Calculated properties

DD-r2SCANH predicts that Pb4SSe2Te (R3m) (at 6 GPa) has a theoretical smallest direct gap of 0.586 eV. rev-vdW-DF2 gives YIn2SbTe6 (Pm) a theoretical smallest direct gap of 0.556 eV. DD-r2SCANH predicts that zinc-blende AlAs (F-43m) has a theoretical smallest direct gap of 3.139 eV. In experiments on it, the smallest direct gap is 3.14 eV (zincblende, 300 K, transmission). B1WC gives α-SnS (Pnma) a theoretical smallest direct gap of 1.846 eV. In the lab, SnS (Pnma) shows a smallest direct gap of 1.3 eV (orthorhombic, approximate). HSE06 gives PtCdF6 (R-3) a theoretical smallest direct gap of 4.454 eV. HSE06 predicts that LuTaO4 (P2/c) (+0.8% [010] uniaxial strain) has a theoretical smallest direct gap of 6.205 eV, an energy relative to the unstrained cell of 0.197 meV/atom and a uniaxial stress, positive in tension of 0.649 GPa. r²SCAN predicts that Al7P2As3Sb2 (R3m) (biaxially strained by +3% in the (10-10) plane) has a theoretical smallest direct gap of 0.604 eV. ωB97X gives TlSeS (P21/c) a theoretical smallest direct gap of 6.090 eV. r²SCAN gives In2GaN3 (P3m1) a theoretical smallest direct gap of 0.250 eV. LDA predicts that wurtzite MgTe (P63mc) (at 1 GPa) has a theoretical smallest direct gap of 2.341 eV. In experiments on MgTe (β, wurtzite, P63mc) at ambient pressure, the band gap is 3.49 eV (direct). GW (G₀W₀@HSE06) gives InAl3P2As2 (Cmm2) (on the lattice of InAl3P2Sb2) a theoretical smallest direct gap of 1.897 eV. GW (G₀W₀@HSE06) gives MgWS4 (C2/c) a theoretical smallest direct gap of 1.825 eV.